DFT results

[HSE06 on r2SCAN geometries] a-InGaZnO₄ model prepared by cooling at 270 K/ps, O atom (bonded to 2 In and 2 Ga; 3.32 Å from the defect) at an O vacancy (charge 0; the missing O was bonded to 2 In and 1 Zn; nearest metals Zn at 1.7 Å, In at 1.8 Å, In at 2.3 Å, Ga at 3.2 Å and Ga at 3.2 Å) (remark: such values missed their lab check; a learned potential made the glass): ¹⁷O quadrupolar coupling constant C_Q = 3.53 MHz